Compound	Case	Functional	Remark	lg(k/s⁻¹) for passage over the barrier from the adsorbed state at 300 °C	lg(k/s⁻¹) for passage over the barrier from the adsorbed state at 400 °C
α-cristobalite SiO2(101) with 4.9 single silanols per nm²	reaction O-GeF3* + H2O → O-GeF2(OH)* + HF (co-reactant's ligand exchange; following O-H* + GeF4 → O-GeF3* + HF; the grafted Ge is bonded to one O of the surface), 1.63 nm² cell	transition-state theory on HSE06-D3(BJ)//r2SCAN+rVV10	r2SCAN+rVV10 missed its lab check on barriers; a higher saddle may lie on the way; the products lie above the transition state	9.6	9.9